First-principles data

When Co7(HPO4)4(PO4)2 [P-1] is calculated with r2SCAN+U, the energy above the hull (EAH) is 0.0 meV per atom and the ρ is 3.88 g/cm^3.